DFT results

When a surface Hf atom (bonded to 6 O, and to N of the adsorbate; 2.9 Å below the adsorbate-free surface's top heavy atom) beside intact adsorbed Mo(NMe2)4 on amorphous HfO2 with a surface OH density of 6.7 nm⁻² (at a coverage of 0.84/nm²) is calculated with r²SCAN+rVV10 (remark: one small patch, and a learned potential made the glass; a lower magnetic state wasn't used; at best metastable, as a reacted form is lower), the d_min(Hf–O) is 2.06 Å, the maximum bond distance r_max(Hf–O) is 2.28 Å and the interatomic distance of the Hf-N bond (substrate to adsorbate) is 2.38 Å.